Formula, Symmetry, System, Functional, Result, experimental value
TlBiTe2, #166, treated as non-magnetic, r2SCAN+rVV10, volumetric mass density 8.00 g/cm³; E_coh 2.82 eV per atom, TlBiTe2 (R-3m): density = 8.06 g/cm³
ScS2, #12, -, DFT-r2SCAN, volumetric mass density 3.07 g/cm³; E_coh 5.07 eV per atom, -
Zn2AsCl, #122, -, r2SCAN+rVV10, volumetric mass density 4.38 g/cm³; formation energy ΔE_cp relative to the most competing phases 45 meV/atom; E_coh 2.55 eV per atom, -
La3BiO6, #148, -, DFT-r2SCAN, volumetric mass density 6.61 g/cm³; formation energy ΔE_cp relative to the most competing phases 56 meV/atom; E_coh 6.17 eV per atom, -
RePt2, #71, -, DFT-r2SCAN, volumetric mass density 21.49 g/cm³; formation energy ΔE_cp relative to the most competing phases 50 meV/atom; E_coh 6.41 eV per atom; DOS at E_F 0.59 per eV per atom, -
LaSc(BO3)2, #2, -, DFT-r2SCAN, volumetric mass density 4.30 g/cm³; formation energy ΔE_cp relative to the most competing phases 11 meV/atom; E_coh 7.04 eV per atom, -
Ir8Zn4GaSi3, #123, -, DFT-r2SCAN, volumetric mass density 15.25 g/cm³; formation energy ΔE_cp relative to the most competing phases 39 meV/atom; E_coh 5.45 eV per atom; DOS at E_F 0.21 per eV per atom, -
Li2CdGeO4, Pmn21, -, DFT-r2SCAN, volumetric mass density 4.70 g/cm³; formation energy ΔE_cp relative to the most competing phases -23 meV/atom; E_coh 4.37 eV per atom, -